DFT results

Calculations on SnInZnCl$_5$ in C2/c with r2SCAN+rVV10 shifted to the HSE06 gap yield a refractive index in the long-wavelength limit of 1.98, an ε$_∞$ of 3.94, an index of refraction at 589 nm of 2.06, a birefringence in the long-wavelength limit of 0.053, a double refraction for 589 nm light of 0.057 and a constringence of 17. Calculations on Pd$_2$Ni$_3$V in Cmmm with DFT (r2SCAN) yield an imaginary part of the interband dielectric function at 3 eV of 14 and an imaginary part of the interband dielectric function at 5 eV of 5.5. With r2SCAN+rVV10, we obtain for Rb$_2$N$_3$I in P4/mbm an electric field gradient (EFG) V$_{zz}$ at rubidium nuclei of 0.52 ×10²¹ V/m², a Rb quadrupolar asymmetry parameter η$_Q$ of 0.00, a magnitude of the Rb quadrupole coupling constant of 1.69 MHz, a highest-frequency Rb NQR line of 0.846 MHz, an electric field gradient (EFG) V$_{zz}$ at iodine nuclei of 2.23 ×10²¹ V/m² and an I quadrupolar asymmetry parameter η$_Q$ of 0.48. Calculations on antimony-121 Mössbauer spectra of Ag$_8$Sb$_5$As$_3$S$_{16}$ in P1 with DFT (r2SCAN) yield a mean IS (vs. InSb) of -5.32 mm/s. Calculations on Ru3Se8 in R-3 with DFT (r2SCAN) yield a magnetization M of 0.00 μB/atom. With DFT (r2SCAN), we obtain for Al$_4$CuFe$_3$ in P4/mmm a Fe 3d PDOS per atom integrated over occupied states of 7.0, an iron 3d band centre (filled states only, Fermi level at zero) of -2.32 eV, a Cu 3d PDOS per atom integrated over occupied states of 9.7, a copper 3d band centre (filled states only, Fermi level at zero) of -4.22 eV, an Al 3p PDOS per atom integrated over occupied states of 2.4 and an aluminum 3p band centre (filled states only, Fermi level at zero) of -4.33 eV. Calculations on Ca2Ni in C2/m with r2SCAN+rVV10 yield a ⟨q$_{Bader}$⟩(Ca) of 1.04 e and a ⟨q$_{Bader}$⟩(Ni) of -2.07 e. With DFT (r2SCAN), we obtain for 3R delafossite CuYO$_2$ an electric field gradient (EFG) V$_{zz}$ at yttrium nuclei of 11.8 ×10²¹ V/m², an Y quadrupolar asymmetry parameter η$_Q$ of 0.00, an electric field gradient (EFG) V$_{zz}$ at copper nuclei of -9.03 ×10²¹ V/m², a Cu quadrupolar asymmetry parameter η$_Q$ of 0.00, a magnitude of the Cu quadrupole coupling constant of 48.0 MHz and a highest-frequency Cu NQR line of 24.0 MHz.